Simulation summary

PBEsol gives TaTiMo3 (I4mm) a resistivity times mean free path, ρλ (in the basal plane) of 6.004 10⁻¹⁶ Ω m², a resistivity times mean free path, ρλ (along c) of 9.764 10⁻¹⁶ Ω m², a Poisson's ratio (Hill average) of 0.344, a longitudinal speed of sound in a polycrystal of 5.488 km/s, a transverse speed of sound in a polycrystal of 2.677 km/s and an elastic Debye temperature of 357.4 K.

MACE-MPA-0 (machine-learned potential) gives Ag4SrPbO4 (C2) an energy of formation of -0.95 eV per atom.

PET-OMat-S (machine-learned potential) gives ordered Y2Se1.5S1.5 (Pmc21, orthorhombic) a shear modulus (Hill average) of 32.43 GPa, a Young's modulus (Hill average) of 83.22 GPa, a Poisson's ratio (Hill average) of 0.283, a longitudinal speed of sound in a polycrystal of 4.679 km/s, a transverse speed of sound in a polycrystal of 2.574 km/s and an elastic Debye temperature of 298.8 K.

PBEsol predicts that SrZnInGa2 (Imm2) has a lowest optical phonon at the zone centre (negative if imaginary) of 68.04 cm⁻¹, an electron-phonon coupling constant λ of 0.379 and an electrons' mean free path at 300 K of 10.92 nm.

MACE-MPA-0 (machine-learned potential) predicts that AlIn2PSb2 (I-4m2, tetragonal) has a lowest optical phonon at the zone centre (negative if imaginary) of 56.69 cm⁻¹.

DSH+SOC gives ordered Hf0.5Zr0.5O2 (Pc, monoclinic) (-1% biaxial strain in the (001) plane) a calculated band gap of 6.68 eV.

MS-PBEl predicts that HfYN2 (R-3m, rhombohedral) has an energy of formation of -1.73 eV per atom.

SevenNet-0 (machine-learned potential) gives PbZrCaO5 (P-1, triclinic) an energy of formation of -2.34 eV per atom.

PET-OMAD-S+D3(BJ) (machine-learned potential) gives HgNa2Br3Cl (Amm2, orthorhombic) a transverse speed of sound in a polycrystal of 1.445 km/s and an elastic Debye temperature of 161.1 K.

r2SCAN gives MoNb2Zr (P4/mmm, tetragonal) a volume of 18.5 Å³ per atom.

HISS predicts that V2NbSi (Ama2, orthorhombic) has a calculated band gap of 0.00 eV.

MACE-MPA-0 (machine-learned potential) gives Ga2InBN4 (R3m, rhombohedral) an energy of formation of -0.18 eV per atom.